First-principles data

Within r2SCAN, N migration by the interstitial mechanism in monoclinic HfO2 (P21/c) (path: the lowest for long-range travel within one plane, charge +3) (remark: not checked against measurements) is found to have a lowest eigenvalue of the saddle-point elastic dipole tensor relative to the orientation-averaged ground state (positive for lattice expansion) of 1.8 eV, an intermediate principal component of the activation elastic dipole, saddle point minus orientation-averaged ground state (positive if it expands the crystal) of 6.1 eV and a largest principal value of the saddle-point elastic dipole tensor relative to the orientationally averaged ground-state dipole tensor (positive for lattice expansion) of 15.1 eV.
Within DD-PBE0, H interstitial in low-density amorphous InGaZnO<sub>4</sub> (5.53 g/cm³) (168-atom model no. 2) (remark: a learned potential made the glass; the activation energy is too high, to judge by measurements; the highest saddle's energy is only estimated) is found to have a migration energy for long-range transport measured from the global-minimum site, charge state +1 of 1.42 eV.
The band of the bend of H bonded to two Si (mixed with the bend of SiH bonded to two Si; the higher in wavenumber of 2 such; one mode per cell) at the reacting site after the step Cl* + H* → HCl(g) (with both atoms from the first of two neighbouring top atoms that aren't dimerised (SiH-Cl and SiH-H); each site atom also has an outer H) on otherwise H-passivated Si(001)-(2×1) surface (cell area 2.4 nm²) was studied in r2SCAN+rVV10 (remark: the product may have lower forms), where its band position (harmonic approximation) equals 812 1/cm and its vibrational wavenumber in the harmonic approximation with hydrogen exchanged for deuterium equals 599 1/cm.
the second transition state in the aqueous cleavage of the Si-H bond of Si(GeH3)(SiH3)(OH)-H (a cluster model of SiGe) by OH⁻ (3 further explicit waters, etchant at 1 mol/L, associative path; at this point: Si-H breaks and 2 H transfers) was studied in ωB97M-V/SMD//B3LYP-D4, where its Wiberg bond index of the Si–H bond to the leaving group equals 0.06, its IAO partial charge of the central Si equals 1.09 e and its IAO-derived partial atomic charge on the H being displaced equals -0.49 e.
Within RPBE, H at the Σ7 (321)[-111] STGB of bcc Mo (areal solute density 1/0.93 nm⁻²) (remark: only its sign in r2SCAN was checked against measurements) is found to have a change in ideal work of separation per segregant atom, Rice-Wang thermodynamic model, segregant at its most favourable site on either fracture surface (negative if embrittling) of -0.66 eV.
A missing nitrogen atom (v<sub>N</sub>) in wurtzite GaN (No. 186) (charge +2, spin 1/2, about C3v symmetry, nucleus: N with 4 Ga at 1.88 to 2.00 Å, 3.3 Å from the atom with the most spin, mean of 3 alike) was studied in HSE06 (remark: this charge is never the stable one), where its p-orbital spin population in the atom's PAW sphere equals 0.014 electrons.
Within r2SCAN + Boltzmann transport with a constant mean free path, orthorhombic Ba<sub>2</sub>BiSb<sub>2</sub> (No. 71) (r²SCAN geometry, a < b < c setting) (remark: this method missed its lab check; without dispersion, so weakly bound layers or chains may lie too far apart; so anisotropic that a polycrystal's value can lie far from the mean) is found to have a single-band carrier concentration at 295 K from the absolute value of the mean R<sub>H</sub> of 0.452 ×10²² cm⁻³ and a μ<sub>H</sub>/λ at 295 K (mean free path λ in nm) of 5.02 cm² V⁻¹ s⁻¹.
Within ωB97M-V//ωB97X-D3(BJ), the gas-phase dissociative electron attachment e⁻ + BCl2(OSiMe3) → BCl(OSiMe3)⁻ (as loosely held pieces) + Cl (remark: not checked against measurements) is found to have a thermochemical threshold E<sub>th</sub>(0 K) of 3.87 eV.
CH<sub>2</sub>NH* → CH<sub>2</sub>* + NH* on Al-terminated γ-TiAl(110) was studied in r2SCAN+rVV10//rev-vdW-DF2 (remark: the same calculation in rev-vdW-DF2 missed its lab check; the slab's lower magnetic state isn't used), where its forward activation barrier from the adsorbed reactant equals 0.70 eV and its transition-state energy relative to the gas-phase reactant equals -1.07 eV.
Within r2SCAN+rVV10, a surface N atom (bonded to 5 Zr; level with the surface's top heavy atom; one of 13 alike) of pristine ZrN(100) is found to have a shortest N–Zr bond length of 2.29 angstrom and a largest bond length d(N–Zr) of 2.34 angstrom.
Within RPBE, phosphorus incorporated on the molybdenum sublattice (P<sub>Mo</sub>) in alpha-MoSi<sub>2</sub> (No. 139) (remark: not checked against measurements) is found to have an Ω<sub>rel</sub> of 7.0 Å^3, a biaxial strain coefficient of the formation energy, (001) plane, tensile strain positive of -138 meV/%, a dE_f/dε for uniaxial stress ∥ [100] (ε > 0 in tension, min. over orientations) of -83 meV/% and a highest slope of formation energy vs. tensile strain among defect orientations, uniaxial stress along [100] of -21 meV/%.
the gas-phase dissociation 1-C4F8⁺ → C2F5⁺ + C2F3 (parent molecule: octafluoro-1-butene) was studied in ωB97M-V//ωB97X-D3(BJ) (remark: not checked against measurements), where its energy change on dissociation at 0 K equals 3.55 eV.